Simulation summary

* orthorhombic Co$_2$NiGe$_3$(011) [Pnma, No. 62]: RPBE RPBE molecular adsorption energy of H$_2$ -0.14 eV
* orthorhombic NbTcO$_4$(130) [Pbcn, No. 60]: RPBE RPBE molecular adsorption energy of H$_2$ -0.22 eV